Computed values

At the transition-state theory on r²SCAN+rVV10 with PBEsol's prefactor level, a single Zn adatom on Mo(100) (remark: this method missed its lab check on barriers; the slab's magnetism may be an artefact) shows a per-path rate constant for hopping in the direction with the second-lowest barrier at 25 °C of 0.0045 s⁻¹, a per-path rate constant for hopping in the direction with the second-lowest barrier at 100 °C of 4.9 s⁻¹, a per-path rate constant for hopping in the direction with the second-lowest barrier at 250 °C of 14000 s⁻¹ and a per-path rate constant for hopping in the direction with the second-lowest barrier at 400 °C of 1.2e+06 s⁻¹. At the transition-state theory on PBEsol level, In/W(211) (single adatom) (remark: the same calculation in r2SCAN+rVV10 missed its lab check on barriers) shows a per-path rate constant for hopping in the direction with the second-lowest barrier at 25 °C of 5.3e-09 s⁻¹, a per-path rate constant for hopping in the direction with the second-lowest barrier at 100 °C of 8.4e-05 s⁻¹, a per-path rate constant for hopping in the direction with the second-lowest barrier at 250 °C of 5.2 s⁻¹ and a per-path rate constant for hopping in the direction with the second-lowest barrier at 400 °C of 2300 s⁻¹. According to transition-state theory on PBEsol, Al/Ir(110) (single adatom) (remark: the same calculation in r2SCAN+rVV10 missed its lab check on barriers) has a per-path rate constant for hopping in the direction with the second-lowest barrier at 25 °C of 3e-11 s⁻¹, a per-path rate constant for hopping in the direction with the second-lowest barrier at 100 °C of 1.3e-06 s⁻¹, a per-path rate constant for hopping in the direction with the second-lowest barrier at 250 °C of 0.26 s⁻¹ and a per-path rate constant for hopping in the direction with the second-lowest barrier at 400 °C of 230 s⁻¹. According to transition-state theory on rev-vdW-DF2 with r²SCAN+rVV10's prefactor, a single Ta adatom on bare NiAl(110) (remark: the same calculation in r2SCAN+rVV10 missed its lab check on barriers) has a per-path rate constant for hopping in the direction with the second-lowest barrier at 25 °C of 1.1e-05 s⁻¹, a per-path rate constant for hopping in the direction with the second-lowest barrier at 100 °C of 0.039 s⁻¹, a per-path rate constant for hopping in the direction with the second-lowest barrier at 250 °C of 420 s⁻¹ and a per-path rate constant for hopping in the direction with the second-lowest barrier at 400 °C of 72000 s⁻¹. According to transition-state theory on RPBE with PBEsol's prefactor, a single Mn adatom on Ru(10-10) (remark: the same calculation in r2SCAN+rVV10 missed its lab check on barriers; the slab's magnetism may be an artefact) has a per-path rate constant for hopping in the direction with the second-lowest barrier at 25 °C of 0.044 s⁻¹, a per-path rate constant for hopping in the direction with the second-lowest barrier at 100 °C of 26 s⁻¹, a per-path rate constant for hopping in the direction with the second-lowest barrier at 250 °C of 37000 s⁻¹ and a per-path rate constant for hopping in the direction with the second-lowest barrier at 400 °C of 2.1e+06 s⁻¹. According to transition-state theory on HSE06//r²SCAN+rVV10 with r²SCAN+rVV10's prefactor, a single Ag adatom on Ge(100)-(2×1), with one H on each dimer atom (remark: the same calculation in r2SCAN+rVV10 missed its lab check on barriers; it lies within the top layers, so is no ordinary adatom; it has partly or wholly broken a bond of the surface; the prefactor is assumed, and may be tenfold off) has a per-path rate constant for hopping in the direction with the second-lowest barrier at 25 °C of 280 s⁻¹, a per-path rate constant for hopping in the direction with the second-lowest barrier at 100 °C of 24000 s⁻¹, a per-path rate constant for hopping in the direction with the second-lowest barrier at 250 °C of 3.9e+06 s⁻¹ and a per-path rate constant for hopping in the direction with the second-lowest barrier at 400 °C of 6.4e+07 s⁻¹.